First-principles data

- gas-phase reaction Ni(PF3)4 → Ni(PF3)3 + PF3: a collision-limit estimate on ωB97M(2)//PBE0-D3(BJ) with Lindemann falloff (remark: not checked against measurements) decadic logarithm of the maximum rate coefficient in s⁻¹ at 300 °C in 100 Pa of N$_{2}$ 3.6
- aqueous Si-C hydrolysis of low-k OSG (cluster model Si(CH$_{3}$)$_{3}$-CH$_{3}$), 3 further explicit waters, in pure water, dissociative path: PBE0-D3(BJ)/SMD//B3LYP-D4 (remark: this method missed its lab check; no saddle was found, so a constrained structure stands in for it) Gibbs free energy of TS2 (Si–O bond formation with H transfer) relative to the separated reactants at 25 °C 208.5 kJ mol⁻¹
- amorphous In-Ga-Zn-O (In:Ga:Zn = 2:2:1), In atom (neighbours O at 2.01, 2.07, 2.12, 2.19 and 2.32 Å; nearest metal In at 3.19 Å), defect-free quenched configuration #7: r²SCAN ΔSCF (remark: not checked against measurements; a learned potential made the glass) In 3d XPS binding energy shift vs. the mean over In atoms in the defect-free film 0.19 eV
- pristine CoSi$_{2}$(111) terminated by a complete Si–Co–Si triple layer, surface Si atom (bonded to 4 Co and 2 Si, and to O of the adsorbate; 3.1 Å below the adsorbate-free surface's top heavy atom) beside reacted O3 (split into 2 × O (on Si) and O (on Co and Si)), adsorption density 0.91 nm⁻²: r²SCAN+rVV10 (remark: other products may be lower) d$_{min}$(Si–Co) 2.22 Å, d$_{max}$(Si–Co) 2.45 Å, minimum bond distance r$_{min}$(Si–Si) 2.56 Å, longest Si–Si bond length 2.62 Å, d(Si–O_ads) 1.81 Å